We ran rev-vdW-DF2 on an adsorbed acac layer on Al/Ni-terminated NiAl(110) (0.94 nm² cell, acac: acetylacetonate) (remark: not checked against measurements; the surface itself rearranges; at best metastable in rev-vdW-DF2; may be far too high, as forms that rebuild the surface were set aside) and found that its mean formation energy per adsorbate (5.3 per nm², against CH4(g), H2O(g) and H2(g)) is 5.26 eV.
We ran r2SCAN+rVV10 on non-polar orthorhombic HfO<sub>2</sub> (space group Pbcn) co-doped with 3.12 cat.% Sc and 3.12 cat.% Ta (unstressed, disorder represented by a single Hf<sub>30</sub>ScTaO<sub>64</sub> quasirandom cell) and found that its volume per cation site is 36.33 Å³.
When the etch step (*O)Si(OH)3 + HF(g) → *OH + SiF(OH)3(g) (HF breaking the last Si-O back bond; once the site has reacted with 1 H2O) on hydroxylated α-quartz SiO<sub>2</sub>(0001) (9.7 geminal silanols/nm²) (periodic slab with a lateral area of 1.44 nm²) is calculated with transition-state theory on RPBE//r2SCAN+rVV10 (remark: r2SCAN+rVV10 missed its lab check on barriers), the log10 of the rate of crossing the barrier in s⁻¹ (from the gas at 1 Torr, per free site, 25 °C) is -21.3, the log10 of the rate of crossing the barrier in s⁻¹ (from the gas at 1 Torr, per free site, 250 °C) is -11.2 and the log10 of the rate of crossing the barrier in s⁻¹ (from the gas at 1 Torr, per free site, 600 °C) is -5.8.
We ran r2SCAN on Ge (Fd-3m) with Sn on 3.12% of the Ge sites (1.4×10²¹ cm⁻³) (periodic array of neutral dopants, at the undoped r2SCAN lattice, no spin-orbit coupling, conduction band edge taken at L) (remark: not checked against measurements) and found that its energy of the conduction valley at Γ relative to the band edge (undoped host) is -0.062 eV, its change on doping in the energy of the conduction valley at Γ relative to the band edge is 0.020 eV, its energy of the conduction valley at 0.81 of the way from Γ to X relative to the band edge (undoped host) is 0.346 eV and its change on doping in the energy of the conduction valley at 0.81 of the way from Γ to X relative to the band edge is -0.035 eV.
When Ir(acac)(CO)<sub>2</sub>/SiH<sub>2</sub>Cl<sub>2</sub> thermal ALD of IrSi on Si-terminated IrSi(011) (b < a < c setting) (doses: 10 Pa for 2 s then 100 Pa for 10 s, with 5 s purges, acac: acetylacetonate) is calculated with a mean-field microkinetic model on optB88-vdW//rev-vdW-DF2 (worse than guessing on published processes) (remark: this model missed its lab check; growth from the precursor alone may be false; the precursor already loosens a ligand as it lands; the model has no sink for the precursor's carbon, so any that stays limits growth; some by-products' volatility is assumed; saturation is unsure, as dense layers rebuild the surface; a dose's limit may be the assumed depth at some temperatures; near this end, the cycles swing, perhaps falsely, and their mean is taken), the lowest temperature of the ALD window (scanned from 50 to 400 °C) is 400 °C.
When Al-doped polar orthorhombic ZrO<sub>2</sub> (Pca2₁) with Al on 6.25% of cation sites and charge-compensating vacancies on 1.56% of O sites (ε = -2% (biaxial), (001) film, Zr<sub>30</sub>Al<sub>2</sub>O<sub>63</sub> SQS supercell, uniform P reversal, oxygen moving across the cation planes via a Pbcm structure) is calculated with r2SCAN+rVV10, the volume per cation site (at the transition state) is 32.37 Å³ and the theoretical band gap (at the transition state) is 3.79 eV.
We ran r2SCAN with a full core hole on an O atom (neighbours Ga at 1.86 Å (which has 5 O), Ga at 1.90 Å (5 O), Ga at 1.91 Å (4 O)) in Ga<sub>2</sub>O<sub>3</sub> in the amorphous state (non-defective cell, melt-quench realization 1, spectrum broadened by 1 eV, photon energies calibrated using the experimental ZnO peak) (remark: not checked against measurements; a learned potential made the glass) and found that its peak cross-section of the O K-edge absorption (1st of 3 peaks) is 1.46 Mb, its peak cross-section of the O K-edge absorption (2nd of 3 peaks) is 0.84 Mb and its peak cross-section of the O K-edge absorption (3rd of 3 peaks) is 0.76 Mb.
We ran r2SCAN on a H<sub>i</sub>-Mg<sub>C</sub> pair in cubic diamond (carbon) (charge +1, Cs but nearly C3v symmetry, atom: the defect's H, with 1 C and 1 Mg as neighbours) and found that its bond angle C-H-Mg is 175 degrees.
We ran r2SCAN on an ordered alloy with P substituting for 1 of 8 As atoms in gallium arsenide (F-43m, cubic) (Ga<sub>8</sub>As<sub>7</sub>P (F-43m), uncharged cell, stretched in the [111] direction with all other strains free to relax) and found that its volume change (at 15% tensile strain) is 12.0 % and its volume change (at 17.5% tensile strain) is 14.4 %.
When GaN, layered hexagonal, buckling suppressed by constraint, Yb dopant on 25% of cation sites (unstressed, disorder represented by a single Ga<sub>36</sub>Yb<sub>12</sub>N<sub>48</sub> quasirandom cell) is calculated with PBEsol (remark: not checked against measurements), the energy relative to the wurtzite phase is 277.4 meV per formula unit.
We ran LDA on r2SCAN+rVV10 geometries on a slab model of the monoclinic HfO<sub>2</sub> (111) surface (P21/c, free-standing, 5 cation layers) (H<sub>2</sub>O coverage of 3 per 49 Å² on each side) (remark: not checked against measurements) and found that its energy relative to the bulk monoclinic (P21/c) phase and free H2O at 0 K is -63.9 meV per cation.
We ran scalar-relativistic LDA on an isolated pair of neutral Ne and Os atoms (lowest electronic state found, head-on collision, by centre-of-mass energy) (remark: not checked against measurements) and found that its distance of closest approach (at 300 eV) is 0.723 Å, its distance of closest approach (at 1000 eV) is 0.517 Å and its distance of closest approach (at 3000 eV) is 0.3539 Å.